DFT results

We ran optPBE-vdW on a Ni-on-Ta substitution (NiTa) in α-CTa<sub>2</sub> (on 1 of 18 sublattice sites) and found that its electronic DOS in a window of about ±0.4 eV centered on the Fermi energy is 0.366 states/eV per atom.

When a Cr-on-Zr substitution (CrZr) in Ni<sub>2</sub>Si<sub>2</sub>Zr (I4/mmm) (on 1 of 5 sublattice sites) is calculated with HSE06, the electronic DOS in a window of about ±0.4 eV centered on the Fermi energy is 0.374 states/eV per atom, the spin polarisation of the electronic states near the Fermi level is 3.71 %, the total magnetic moment per cell is 2.754 μB and the largest atomic spin magnetic moment is 3.907 μB.

We ran HSE06 on a Fe-on-Cu substitution (FeCu) in CuGaZr (Pnma) (on 1 of 8 sublattice sites) (remark: doubtful: this method may have relaxed the cell to another structure than the given one) and found that its electronic DOS in a window of about ±0.4 eV centered on the Fermi energy is 0.321 states/eV per atom.

When a neutral vacant Nb site (VNb) (site 1 of 5) in CN<sub>5</sub>Nb<sub>5</sub>W (Cm) (supercell of 36 atoms) is calculated with PBEsol, the electronic DOS in a window of about ±0.4 eV centered on the Fermi energy is 0.260 states/eV per atom.

We ran vdW-DF2 on AgIn<sub>2</sub>MnS<sub>4</sub> (I-42m) and found that its electronic DOS in a window of about ±0.4 eV centered on the Fermi energy is 0.300 states/eV per atom, its spin polarisation of the electronic states near the Fermi level is -59.58 % and its largest atomic spin magnetic moment is 4.046 μB.

We ran MS0 on a Zr-on-Mo substitution (ZrMo) (site 1 of 2) in MoN (P31c) (on 1 of 16 sublattice sites) and found that its electronic DOS in a window of about ±0.4 eV centered on the Fermi energy is 0.423 states/eV per atom.

We ran PBEsol on a neutral B interstitial in V2Ru (I4/mmm) (27-atom cell) and found that its electronic DOS in a window of about ±0.4 eV centered on the Fermi energy is 0.857 states/eV per atom.

When CaRh<sub>3</sub>Sn<sub>2</sub> (P6mm) is calculated with r²SCAN, the electronic DOS in a window of about ±0.4 eV centered on the Fermi energy is 0.482 states/eV per atom.

We ran PBEsol on Ce<sub>2</sub>CuMg<sub>4</sub>Pt (Amm2) and found that its electronic DOS in a window of about ±0.4 eV centered on the Fermi energy is 2.588 states/eV per atom, its spin polarisation of the electronic states near the Fermi level is 51.34 % and its largest atomic spin magnetic moment is 0.746 μB.

We ran r²SCAN on MoO<sub>9</sub>TiW (P4mm) (remark: doubtful: two programs disagree under PBEsol) and found that its electronic DOS in a window of about ±0.4 eV centered on the Fermi energy is 0.301 states/eV per atom.

When CNb (P-6m2) is calculated with PBEsol, the electronic DOS in a window of about ±0.4 eV centered on the Fermi energy is 0.750 states/eV per atom.

We ran LDA on a neutral Y vacancy in YRuZn4 (F-43m) (24-atom cell) and found that its electronic DOS in a window of about ±0.4 eV centered on the Fermi energy is 0.756 states/eV per atom.

We ran WC on Cu<sub>3</sub>NiPt<sub>2</sub> (C2/m) and found that its electronic DOS in a window of about ±0.4 eV centered on the Fermi energy is 0.717 states/eV per atom.

We ran PBEsol on a neutral vacant In site (VIn) in In<sub>3</sub>Ir<sub>2</sub>Sc<sub>3</sub> (P-62m) (supercell of 24 atoms) and found that its electronic DOS in a window of about ±0.4 eV centered on the Fermi energy is 0.636 states/eV per atom.

When CrPd5P (P4/mmm) is calculated with BLYP, the electronic DOS in a window of about ±0.4 eV centered on the Fermi energy is 0.691 states/eV per atom, the spin polarisation of the electronic states near the Fermi level is 70.18 % and the largest atomic spin magnetic moment is 3.162 μB.

We ran BEEF-vdW on a Sb-on-Si substitution (SbSi) (site 1 of 2) in Si<sub>3</sub>Ti<sub>2</sub> (Fmmm) (on 1 of 18 sublattice sites) and found that its electronic DOS in a window of about ±0.4 eV centered on the Fermi energy is 0.411 states/eV per atom.

When a Zn-on-In substitution (ZnIn) in AlCInSc<sub>2</sub> (P4/mmm) (25% Zn doping) is calculated with BEEF-vdW, the electronic DOS in a window of about ±0.4 eV centered on the Fermi energy is 0.369 states/eV per atom.

When a Bi-on-Fe substitution (BiFe) in Cu<sub>3</sub>FeS<sub>4</sub> (I-42m) (on 1 of 4 sublattice sites) is calculated with r²SCAN, the electronic DOS in a window of about ±0.4 eV centered on the Fermi energy is 0.554 states/eV per atom, the spin polarisation of the electronic states near the Fermi level is 29.32 %, the total magnetic moment per cell is 8.978 μB and the largest atomic spin magnetic moment is 3.419 μB.

We ran rVV10 on a P-on-S substitution (PS) (site 4 of 7) in NbS<sub>7</sub>TeW<sub>3</sub> (P3m1) (on 1 of 21 sublattice sites) and found that its electronic DOS in a window of about ±0.4 eV centered on the Fermi energy is 0.381 states/eV per atom.

When C<sub>2</sub>Hf<sub>2</sub>NZr (P-3m1) is calculated with mBEEF, the electronic DOS in a window of about ±0.4 eV centered on the Fermi energy is 0.151 states/eV per atom.

We ran LDA on AuPd<sub>3</sub>Sb<sub>8</sub> (R-3) and found that its electronic DOS in a window of about ±0.4 eV centered on the Fermi energy is 0.369 states/eV per atom.

When Al<sub>7</sub>Y<sub>3</sub>Zn<sub>4</sub> (P-1) is calculated with r²SCAN, the electronic DOS in a window of about ±0.4 eV centered on the Fermi energy is 0.338 states/eV per atom.

We ran GAM on a Fe-on-Co substitution (FeCo) (12-fold site) in Co<sub>9</sub>GdSi<sub>2</sub> (I4<sub>1</sub>/amd) (on 1 of 18 sublattice sites) and found that its electronic DOS in a window of about ±0.4 eV centered on the Fermi energy is 1.111 states/eV per atom, its spin polarisation of the electronic states near the Fermi level is -58.63 %, its total magnetic moment per cell is 38.23 μB and its largest atomic spin magnetic moment is 6.620 μB.

We ran vdW-DF-cx on Ca<sub>2</sub>HfIr<sub>3</sub> (P6<sub>3</sub>/mmc) and found that its electronic DOS in a window of about ±0.4 eV centered on the Fermi energy is 0.631 states/eV per atom.

When a neutral P vacancy in La2PTe (R-3m) (28-atom cell) is calculated with r2SCAN+SOC, the electronic DOS in a window of about ±0.4 eV centered on the Fermi energy is 0.473 states/eV per atom.

When an In-on-Mo substitution (InMo) (site 2 of 2) in Mo<sub>3</sub>S<sub>8</sub>Zr (P-6m2) (on 1 of 9 sublattice sites) is calculated with SOGGA11, the electronic DOS in a window of about ±0.4 eV centered on the Fermi energy is 0.251 states/eV per atom.

We ran PBEsol on a Pt-on-In substitution (PtIn) in AgInSe<sub>2</sub> (R-3m) (on 1 of 7 sublattice sites) and found that its electronic DOS in a window of about ±0.4 eV centered on the Fermi energy is 0.209 states/eV per atom.

We ran r²SCAN on PtPd4Cu3 (Pmma) and found that its electronic DOS in a window of about ±0.4 eV centered on the Fermi energy is 0.858 states/eV per atom.

When a neutral vacant In site (VIn) in Cu<sub>7</sub>In (Fm-3m) (supercell of 32 atoms) is calculated with LDA, the electronic DOS in a window of about ±0.4 eV centered on the Fermi energy is 0.295 states/eV per atom.

When Ti2Nb2C3N (R-3m) is calculated with vdW-DF3-opt1, the electronic DOS in a window of about ±0.4 eV centered on the Fermi energy is 0.348 states/eV per atom.

When a Sn-on-Bi substitution (SnBi) in BiLaPd<sub>6</sub> (P4/mmm) (on 1 of 4 sublattice sites) is calculated with BLYP, the electronic DOS in a window of about ±0.4 eV centered on the Fermi energy is 0.349 states/eV per atom.

When As<sub>4</sub>S<sub>3</sub>SiY<sub>8</sub> (R-3m) is calculated with WC, the electronic DOS in a window of about ±0.4 eV centered on the Fermi energy is 0.245 states/eV per atom.